Simulation summary

With r²SCAN+rVV10, we obtain for PdZrSe2S2 (R-3m) (no spin) a compression modulus of 36 GPa.
Calculations on Pb3SnPo4 (Pm-3m) with r²SCAN yield a compression modulus of 40 GPa.